First-principles data

TiW$_2$S$_3$Se$_3$ in P3m1 by revTPSS -> theoretical band gap 0.00 eV
SnMoTeO8 in P3m1 by GGA-PBE -> conduction-band effective mass 0.48 m_0